Al₄GaIr₅ (P4/mmm), shear strain of +1.5% between the [110] and [001] directions / HSE / theoretical band gap: 0.0 eV